First-principles data

Crystal & Method & Remark & Site-to-site standard deviation of the 0/-2 thermodynamic transition level (sites beside voids) [eV] & Site-to-site standard deviation of the 0/-1 thermodynamic transition level (sites beside voids) [eV] & Site-to-site standard deviation of the -1/-2 thermodynamic transition level (sites beside voids) [eV] \\
\hline
O2 interstitial in amorphous Ga-Zn oxide with a cation ratio of Ga:Zn = 1:2 & HSE06 & a learned potential made the glass; not checked against measurements, and a related check on crystals missed & 0.12 & 0.23 & 0.11 \\